First-principles data

Task: estimate the rVV10 result for a nanosheet of Sb6SSe4Te4 (space group Cm, #8) (1 layer) (remark: doubtful).
Answer: harmonic mean of the directional hole effective masses 0.272 m_e

Task: estimate the DFT-LDA result for Ba2SrZr2Nb2O12 (space group R-3m, #166).
Answer: harmonic mean of the directional hole effective masses 1.314 m_e

Task: estimate the DFT-LDA result for LiO4I (space group I41/a, #88).
Answer: harmonic mean of the directional hole effective masses 3.080 m_e

Q: What does GGA-PBE give for Li4Zn4AsP3 (space group P-43m, #215)?
A: The harmonic mean of the directional hole effective masses is 0.195 m_e, the G_Hill is 48.12 GPa, the E_Hill is 114.4 GPa, the highest Γ-point phonon frequency of the simulation cell is 388.8 cm⁻¹, the energy of mixing ΔE_mix (reference states: LiZnAs and LiZnP, both in space group F-43m) is 3.949 meV atom⁻¹ and the isotropic Poisson ratio (VRH) is 0.189.

Task: estimate the SCAN result for TiGe2O6 (space group C2, #5).
Answer: harmonic mean of the directional hole effective masses 3.823 m_e

Task: estimate the GGA-PBE result for LiTaO3 (lithium tantalate) (space group C2/m, #12) (remark: doubtful).
Answer: harmonic mean of the directional hole effective masses 1.468 m_e

Task: estimate the r2SCAN meta-GGA result for Hf2ZrSnSi4O16 (space group P-4m2).
Answer: harmonic mean of the directional hole effective masses 2.304 m_e

Task: estimate the DFT-LDA result for Ga2Al2P3N (space group I-42m).
Answer: harmonic mean of the directional hole effective masses 0.556 m_e and energy of mixing ΔE_mix (reference states: GaAlP2 and GaAlN2, both in space group P-4m2) 125.9 meV atom⁻¹

Task: estimate the GGA-PBEsol result for LiSbTe2 (space group P-3m1, #164).
Answer: harmonic mean of the directional hole effective masses 0.271 m_e, G_Hill 21.27 GPa, E_Hill 53.04 GPa, C11 67.80 GPa and C12 24.30 GPa

Q: What does r2SCAN+D4 give for a nanosheet of BiSbTe3 (space group Cm, #8) (1 layer)?
A: The harmonic mean of the directional hole effective masses is 0.446 m_e.

Q: What does GGA-PBEsol give for Cd3F2Br3Cl (space group Fmm2, #42) (remark: doubtful)?
A: The harmonic mean of the directional hole effective masses is 1.692 m_e.

Q: What does GGA-PBE give for the scandium indium aluminum nitride ScIn2AlN4 (space group Cmmm, #65) (remark: doubtful)?
A: The harmonic mean of the directional hole effective masses is 0.469 m_e.

Task: estimate the GGA-PBEsol result for Be2CdZnSe4 (space group Cm).
Answer: harmonic mean of the directional hole effective masses 0.347 m_e, G_Hill 32.39 GPa, E_Hill 83.67 GPa and highest Γ-point phonon frequency of the simulation cell 515.7 cm⁻¹

Q: What does GGA-PBEsol give for the gallium aluminum indium oxide Ga2AlInO6 (space group Cm, #8) (remark: doubtful)?
A: The harmonic mean of the directional hole effective masses is 3.760 m_e.

Task: estimate the r2SCAN+D3(BJ) result for a sheet of Sn4TeS3Se4 (space group P3m1) (1 layer).
Answer: harmonic mean of the directional hole effective masses 0.440 m_e

Q: What does r2SCAN meta-GGA give for the yttrium niobium oxide Y3NbO7 (space group Cmcm, #63)?
A: The harmonic mean of the directional hole effective masses is 2.017 m_e.